Calculated properties

rhombohedral Li4PdCdIn2 in R3m, no. 160, Au_Cd, 1/4 substitution | PBE | lattice constant a: 4.627 Å | lattice constant c: 22.84 Å | mean distance from the doped site to its 14 nearest neighbours: 3.017 Å | change in volume per atom: -1.346 %